{"formula": "MnGa", "sg": "Cmcm", "case": "+3.6% shear strain between [100] and [010]", "xc": "LDA", "D(E) averaged from about 0.2 eV below to about 0.2 eV above EF [states/eV per atom]": 0.680, "⟨vF⟩ [10⁵ m/s]": 3.279, "spin polarization near the Fermi level [%]": -18.24, "largest local magnetic moment (spin contribution) [Bohr magnetons]": 2.647}